First-principles data

[DFT-r2SCAN] Ni3Zn2Al (space group P4/mmm): avg. Bader vol. (Ni) = 14.0 Å3, avg. Bader vol. (Zn) = 11.3 Å3, avg. Bader vol. (Al) = 5.3 Å3
[DFT-r2SCAN] SrAlCmO4 (space group I4mm): avg. Bader vol. (Sr) = 15.0 Å3, avg. Bader vol. (Al) = 3.1 Å3, average QTAIM atomic volume of Cm = 16.8 Å3, avg. Bader vol. (O) = 12.7 Å3
[r2SCAN+U] orthorhombic VMg2SrF8 (space group Cmmm): avg. Bader vol. (Sr) = 16.1 Å3, avg. Bader vol. (Mg) = 4.7 Å3, avg. Bader vol. (V) = 10.5 Å3, avg. Bader vol. (F) = 15.3 Å3
[DFT-r2SCAN] NiBi2 (space group C2/m): avg. Bader vol. (Ni) = 13.8 Å3, avg. Bader vol. (Bi) = 29.3 Å3
[DFT-r2SCAN] orthorhombic Ag6Y5La (space group Cmmm): avg. Bader vol. (La) = 23.9 Å3, avg. Bader vol. (Y) = 17.4 Å3, avg. Bader vol. (Ag) = 30.4 Å3
[DFT-r2SCAN] Cs3NdMo3O12 (space group Pnma): avg. Bader vol. (Cs) = 36.9 Å3, avg. Bader vol. (Nd) = 16.5 Å3, avg. Bader vol. (Mo) = 11.1 Å3, avg. Bader vol. (O) = 18.4 Å3
[DFT-r2SCAN] IrZnSn (space group P4/nmm): avg. Bader vol. (Ir) = 19.6 Å3, avg. Bader vol. (Zn) = 13.5 Å3, avg. Bader vol. (Sn) = 20.7 Å3
[DFT-r2SCAN] tetragonal Al4Ir3Fe (space group P4/mmm): avg. Bader vol. (Fe) = 17.6 Å3, avg. Bader vol. (Ir) = 22.6 Å3, avg. Bader vol. (Al) = 4.4 Å3
[r2SCAN+U+rVV10] RbCuSbCl6 (space group P1): avg. Bader vol. (Rb) = 26.7 Å3, avg. Bader vol. (Cu) = 11.6 Å3, avg. Bader vol. (Sb) = 22.0 Å3, avg. Bader vol. (Cl) = 29.7 Å3
[DFT-r2SCAN] orthorhombic SnRh6Mn5 (space group Immm): avg. Bader vol. (Mn) = 10.6 Å3, avg. Bader vol. (Rh) = 17.6 Å3, avg. Bader vol. (Sn) = 14.8 Å3
[r2SCAN+rVV10] monoclinic ThCs2I8 (space group C2/m): avg. Bader vol. (Cs) = 41.4 Å3, avg. Bader vol. (Th) = 23.1 Å3, avg. Bader vol. (I) = 53.5 Å3
[DFT-r2SCAN] monoclinic Hf2Rb5F13 (space group C2/m): avg. Bader vol. (Rb) = 25.8 Å3, avg. Bader vol. (Hf) = 9.8 Å3, avg. Bader vol. (F) = 16.1 Å3